Calculated properties

Calculations on RuYF6 (R-3m) with DFT (PBEsol) (remark: doubtful: the cell is unstable against strain in DFT) yield an elastic constant C11 of -60.82 GPa, an elastic constant C12 of 317.8 GPa, an elastic constant C13 of 94.43 GPa, an elastic constant C33 of 254.2 GPa and an elastic constant C44 of -239.7 GPa.